DFT results

chromium nitride Cr3N (space group P6_322); DFT-PBEsol; cell volume per atom: 9.9 Å3/atom
lead mercury telluride PbHg3Te4 (space group I-42m); r²SCAN+rVV10; formation energy per atom: -0.13 eV per atom
PdSiS3 (space group C2/m); DFT-HSE06; calculated smallest valence-to-conduction band separation at the same k-point: 2.61 eV
barium lead oxide Ba6Pb2O (space group P4/mnc); r²SCAN+rVV10; magnetization M: 0.00 μB/atom